Calculated properties

Formula & Symmetry & Case & Theory & Remark & Result \\
\hline
Y$_{8}$CGe$_{3}$Te$_{4}$ & R$\bar{3}$m & neutral Te vacancy defect (site 2 of 2), 32-atom host supercell & PBEsol0 & doubtful: the moment doesn't fit the electron count, so bands are partly filled on this k-mesh & calculated E$_{LUMO}$ − E$_{HOMO}$ 0.000 eV; M$_{tot}$ per cell 1 μ_B; highest spin magnetic moment among all atomic sites 0.036 μ_B \\
B$_{2}$NP & Pmc2$_{1}$ & (110) slab, 7.5 Å thick film & PBEsol+D3(BJ) & - & electron affinity 4.17 eV \\
Cu$_{3}$Sn & - & (001) slab, thickness ~10 Å, In replacing the outermost Sn atoms & vdW-DF3-opt1 & - & work function Φ 4.53 eV \\
YAl & Cmcm & (001) surface, 11.0 Å film & HSE06 & - & density of states within about 0.2 eV of the Fermi energy 0.616 states/eV per atom \\
Au$_{4}$Hf$_{2}$ZrSn$_{4}$ & I$\bar{4}$2m & neutral Zr antisite on the Sn site (site 1 of 2), 33-atom cell, chemical potentials of the pure elements & PET-MAD-S 1.6 (machine-learned potential) & - & E$_{form}$ 1.93 eV \\
MnFe$_{5}$Al$_{6}$ & Cmmm & - & SevenNet-0 (machine-learned potential) & - & Hill shear modulus 78.04 GPa; VRH Young's modulus 201.8 GPa; ν$_{H}$ 0.293; polycrystalline P-wave velocity 6.817 km s⁻¹; transverse sound velocity v$_{t}$ of the polycrystalline aggregate 3.691 km s⁻¹; elastic-constant Debye temperature T$_{D}$ 535.9 K \\
CoTi$_{2}$S$_{4}$ & C2/m & (001) slab, 15.3 Å thick film & r²SCAN+rVV10 & - & surface energy per unit area 1.94 J/m2 \\
AgCuHgSiSe$_{4}$ & I$\bar{4}$ & Ga substitutional on Hg, sublattice concentration 1/4 & vdW-DF2 & doubtful: it includes the strain energy of another functional's geometry & substitutional energy -0.76 eV \\